Simulation summary

Formula & System & Theory & Longest center-to-vertex distance in the As coordination polyhedron [Å] & Average strain perpendicular to the loading direction [%] \\
\hline
löllingite (FeAs2) & -3% strain applied along the [100] axis & DFT (PBEsol) & 2.472 & 0.862 \\